Computed values

We ran EAM (force field) on tetragonal Ag2 Au1 Mg3 in P4/mmm, tetragonal and found that its volume is 19 Å³ per atom.